| compound | case | functional | remark | result |
|---|---|---|---|---|
| the reaction Ni(CH2CHCH2)(Cp)* → Ni(CH2CHCH2)* + (Cp)* on Ni-terminated δ-Ni2Si(100) (axes b < a < c) precovered with 1.9 CH2CHCH2 per nm² | 1.05 nm² cell | harmonic transition-state theory on RPBE//rev-vdW-DF2 | the layer rearranges into a higher form than its reference, and a lower one may exist; may be too fast, as any rise to the separated fragments isn't counted | log10 of the reaction probability per collision from the gas (300 °C, if the layer doesn't block it) -12.3 |
| Ru(CH2CHCHCH2)(CO)3* → Ru(CO)3* + CH2CHCHCH2* on NH-precovered Ru(0001) (7.5 NH/nm²) | 1.59 nm² cell | harmonic transition-state theory on optB88-vdW//rev-vdW-DF2 | the same calculation in rev-vdW-DF2 missed its lab check on clean surfaces' barriers; the layer has a lower arrangement that the search missed; no saddle, and the path may rise further; may be too fast, as any rise to the separated fragments isn't counted | log10 of the reaction probability per collision from the gas (300 °C, if the layer doesn't block it) 0.0 |
| reaction Rh(C2H4)2(acac)* → Rh(C2H4)2* + acac* on Rh(111) precovered with 1.3 acac per nm² | 1.57 nm² cell, acac: acetylacetonate | harmonic transition-state theory on RPBE//rev-vdW-DF2 | any barrier to entering the layer is left out; may be too fast, as any rise to the separated fragments isn't counted | log10 of the reaction probability per collision from the gas (300 °C, if the layer doesn't block it) -21.0 |
| the reaction SiH3CH3* → SiH2CH3* + H* on Si-terminated tetragonal MoSi2(112) precovered with 6.5 CH3 per nm² | 1.24 nm² cell | harmonic transition-state theory on optB88-vdW//rev-vdW-DF2 | the same calculation in rev-vdW-DF2 missed its lab check on clean surfaces' barriers; the layer has a lower arrangement that the search missed; the barrier may be far too high, as the path may not begin at the reactant's lowest pose; the surface itself rearranges; counts from the reactant's rearranged layer; the top may be too high, as its layer is in a higher form than the reactant's; may include a further rebuilding of the surface; the barrier may be far too high, as the top wasn't joined to the reactant; no saddle, as the path falls straight to the products | log10 of the reaction probability per collision from the gas (300 °C, if the layer doesn't block it) -8.1 |
| reaction CoCp(CO)2* → Co(cyclo[CCHCHCHCH])(CO)2* + H* on Si-terminated CoSi2(111) precovered with 6.1 Co per nm² | 1.49 nm² cell | harmonic transition-state theory on rev-vdW-DF2 | this method missed its lab check on clean surfaces' barriers; may be too fast, as any rise to the separated fragments isn't counted | log10 of the reaction probability per collision from the gas (300 °C) 0.0 |
| the reaction RhCl(CO)2* → RhCl(CO)* + CO* on Si-terminated MnP-type RhSi(011) (axes b < a < c) precovered with 7.6 CH3 per nm² | 1.58 nm² cell | harmonic transition-state theory on optB88-vdW//rev-vdW-DF2 | the same calculation in rev-vdW-DF2 missed its lab check on clean surfaces' barriers; the layer rearranges into a higher form than its reference, and a lower one may exist; the search may have missed a lower arrangement of the layer; the barrier may be far too high, as the top wasn't joined to the reactant; no saddle, as the path falls straight to the products; may be too fast, as any rise to the separated fragments isn't counted | log10 of the reaction probability per collision from the gas (300 °C, if the layer doesn't block it) 0.0 |
| reaction SiH3Cl* → SiH2Cl* + H* on Si-terminated PtSi(011) (axes b < a < c) precovered with 5.1 F per nm² | 1.58 nm² cell | harmonic transition-state theory on RPBE//rev-vdW-DF2 | any barrier to entering the layer is left out | log10 of the reaction probability per collision from the gas (300 °C, if the layer doesn't block it) -13.6 |
| the reaction BH3* → BH2* + H* on Ir(111) precovered with 7.8 Cl per nm² | 1.03 nm² cell | harmonic transition-state theory on RPBE//rev-vdW-DF2 | the search may have missed a lower arrangement of the layer; any barrier to entering the layer is left out; the saddle is mainly another motion than the bond's breaking; further bonds break past the saddle | log10 of the reaction probability per collision from the gas (300 °C, if the layer doesn't block it) 0.0 |
| Si2Cl6(ads) → SiCl2SiCl3(ads) + Cl(ads) on Si-terminated TaSi2(10-12), CH3O-precovered at 6.5 nm⁻² | 1.53 nm² cell | harmonic transition-state theory on RPBE//rev-vdW-DF2 | the surface itself rearranges; the barrier may be too low, as DFT didn't follow the whole path; may be too fast, as any rise to the separated fragments isn't counted | log10 of the reaction probability per collision from the gas (300 °C, if the layer doesn't block it) -22.5 |
| dissociation of adsorbed Ni(CO)4 into adsorbed Ni(CO)3 and CO on the Ni/Si-terminated NiSi(111) surface already bearing 6.9 CO per nm² | 1.16 nm² cell | harmonic transition-state theory on RPBE//rev-vdW-DF2 | the surface itself rearranges; the layer rearranges into a higher form than its reference, and a lower one may exist; may be too fast, as any rise to the separated fragments isn't counted | log10 of the reaction probability per collision from the gas (300 °C, if the layer doesn't block it) -24.2 |
| RuF5* → RuF4* + F* on Al-terminated RuAl(100) with 14.9 Al/nm² preadsorbed | 1.07 nm² cell | harmonic transition-state theory on r²SCAN+rVV10//rev-vdW-DF2 | the same calculation in rev-vdW-DF2 missed its lab check on clean surfaces' barriers; the surface itself rearranges; the layer is metastable; may be too fast, as any rise to the separated fragments isn't counted; further bonds break past the saddle | log10 of the reaction probability per collision from the gas (300 °C) 0.0 |
| reaction HI* → H* + I* on Mo(110) precovered with 1.1 PhMe per nm² | 1.75 nm² cell | harmonic transition-state theory on RPBE//rev-vdW-DF2 | any barrier to entering the layer is left out | log10 of the reaction probability per collision from the gas (300 °C, if the layer doesn't block it) -0.8 |
| the reaction IrF6* → IrF5* + F* on Si-terminated IrSi(011) (axes b < a < c) precovered with 7.6 Si per nm² | 1.57 nm² cell | harmonic transition-state theory on optB88-vdW//rev-vdW-DF2 | the same calculation in rev-vdW-DF2 missed its lab check on clean surfaces' barriers; the surface itself rearranges; may be too fast, as any rise to the separated fragments isn't counted; further bonds break past the saddle | log10 of the reaction probability per collision from the gas (300 °C) 0.0 |
| the reaction ScCp3* → ScCp2* + (Cp)* on Al/Sc-terminated Al3Sc(111) precovered with 6.9 H per nm² | 2.03 nm² cell | harmonic transition-state theory on RPBE//rev-vdW-DF2 | the surface itself rearranges; the search may have missed a lower arrangement of the layer; any barrier to entering the layer is left out; only an estimate, as no saddle converged; may be too fast, as any rise to the separated fragments isn't counted | log10 of the reaction probability per collision from the gas (300 °C, if the layer doesn't block it) -12.3 |
| the reaction SiHCl3* → SiHCl2* + Cl* on Si/Ti-terminated Ti5Si3(0001) | - | harmonic transition-state theory on r²SCAN+rVV10//rev-vdW-DF2 | the same calculation in rev-vdW-DF2 missed its lab check on barriers; the saddle has no imaginary mode on a rigid slab; run without spin, with rev-vdW-DF2's change with spin added; the program warned about an electronic state; the barrier may be too low, as DFT didn't follow the whole path; it probably has a faster way to split | log10 of the reaction probability per collision from the gas (300 °C) 0.0 |
| SiHCl3* dissociation to SiCl3* + H* over Br-precovered (8.8 nm⁻²), Si-terminated C54-TiSi2(111) | 1.36 nm² cell | harmonic transition-state theory on optB88-vdW//rev-vdW-DF2 | the same calculation in rev-vdW-DF2 missed its lab check on clean surfaces' barriers; the layer has a lower arrangement that the search missed; the surface itself rearranges; the search may have missed a lower arrangement of the layer; may include a further rebuilding of the surface; the layer is metastable; may be too fast, as any rise to the separated fragments isn't counted | log10 of the reaction probability per collision from the gas (300 °C, if the layer doesn't block it) -12.8 |
| the reaction SiH3Cl* → SiH3* + Cl* on Si-terminated NiSi2(111) precovered with 1.7 PF3 per nm² | 1.15 nm² cell | harmonic transition-state theory on RPBE//rev-vdW-DF2 | any barrier to entering the layer is left out; only an estimate, as no saddle converged | log10 of the reaction probability per collision from the gas (300 °C, if the layer doesn't block it) -11.0 |
| the reaction AlCl* → Al* + Cl* on Al/Rh-terminated RhAl(110) precovered with 8.9 O per nm² | 1.01 nm² cell | harmonic transition-state theory on RPBE//rev-vdW-DF2 | the saddle has no imaginary mode on a rigid slab; the surface itself rearranges; the layer rearranges into a higher form than its reference, and a lower one may exist; may include a further rebuilding of the surface; any barrier to entering the layer is left out | log10 of the reaction probability per collision from the gas (300 °C, if the layer doesn't block it) 0.0 |
| the reaction Si2H6* → SiH3SiH2* + H* on Si-terminated NbSi2(10-12) precovered with 6.5 Br per nm² | 1.53 nm² cell | harmonic transition-state theory on r²SCAN+rVV10//rev-vdW-DF2 | the same calculation in rev-vdW-DF2 missed its lab check on clean surfaces' barriers; the saddle has no imaginary mode on a rigid slab; the surface itself rearranges; any barrier to entering the layer is left out; DFT didn't follow the whole path | log10 of the reaction probability per collision from the gas (300 °C, if the layer doesn't block it) -7.9 |
| the reaction Cu(hfac)(cod)* → Cu(CF3C(O)CC(CF3)O)(cod)* + H* on Al-terminated θ-CuAl2(001) precovered with 13.7 H per nm² | 1.83 nm² cell, cod: 1,5-cyclooctadiene, hfac: hexafluoroacetylacetonate | harmonic transition-state theory on r²SCAN+rVV10//rev-vdW-DF2 | the same calculation in rev-vdW-DF2 missed its lab check on clean surfaces' barriers; the surface itself rearranges; the layer rearranges into a higher form than its reference, and a lower one may exist; may include a further rebuilding of the surface; may be too fast, as any rise to the separated fragments isn't counted | log10 of the reaction probability per collision from the gas (300 °C, if the layer doesn't block it) -6.4 |
| SiI3CH3(ads) → CH3(ads) + SiI3(ads) on HfSi(210) (Si termination, cell axes b < c < a) | - | harmonic transition-state theory on optB88-vdW//rev-vdW-DF2 | the same calculation in rev-vdW-DF2 missed its lab check on barriers; it probably has a faster way to split; only an estimate, as no saddle converged | log10 of the reaction probability per collision from the gas (300 °C) 0.0 |
| elementary step SiH3N(CH3)2* → N(CH3)2* + SiH3* on CoSi(100) (Co/Si termination) precovered with 4.3 PF3 per nm² | 1.17 nm² cell | harmonic transition-state theory on rev-vdW-DF2 | this method missed its lab check on clean surfaces' barriers; only an estimate, as no saddle converged; may be too fast, as any rise to the separated fragments isn't counted | log10 of the reaction probability per collision from the gas (300 °C, if the layer doesn't block it) -14.5 |
| reaction Ni(CH2CHCH2)(Cp)* → Ni(Cp)* + CH2CHCH2* on Al/Ni-terminated NiAl(110) precovered with 22.4 Ni per nm² | 0.94 nm² cell | harmonic transition-state theory on optB88-vdW//rev-vdW-DF2 | the same calculation in rev-vdW-DF2 missed its lab check on clean surfaces' barriers; the surface itself rearranges; the layer rearranges into a higher form than its reference, and a lower one may exist; only an estimate, as no saddle converged; may be too fast, as any rise to the separated fragments isn't counted | log10 of the reaction probability per collision from the gas (300 °C) 0.0 |
| SiHCl3(ads) → SiHCl2(ads) + Cl(ads) on Si-terminated Mo3Si(110), PF3-precovered at 3.7 nm⁻² | 1.35 nm² cell | harmonic transition-state theory on optB88-vdW//rev-vdW-DF2 | the same calculation in rev-vdW-DF2 missed its lab check on clean surfaces' barriers; a lower path, on which other bonds change too, may exist; any barrier to entering the layer is left out | log10 of the reaction probability per collision from the gas (300 °C, if the layer doesn't block it) -4.4 |